According to PBEsol on HSE06 geometries, V_N-Sc_Al in 2H-AlN (charge -2, spin 1/2, about C1 symmetry, nucleus: Al with 4 N at 1.85 to 1.90 Å, 5.28 Å from the atom with the most spin) (remark: the isotropic part lacks core polarization) has a ²⁷Al Fermi contact coupling A_iso of 30.3 MHz and a ²⁷Al dipolar hyperfine coupling b (A_∥ = a_iso + 2b) of 1.53 MHz.
According to HSE06 hybrid DFT, Y_Al-Ge_Al in α-Al2O3 (charge 0, spin 1/2, about C3 symmetry, nucleus: Al with 6 O at 1.84 to 1.99 Å, 3.49 Å from the atom with the most spin, mean of 3 alike) (remark: this charge is never the stable one; the isotropic part lacks core polarization) has a ²⁷Al Fermi contact coupling A_iso of 4.33 MHz and a ²⁷Al dipolar hyperfine coupling b (A_∥ = a_iso + 2b) of 0.75 MHz.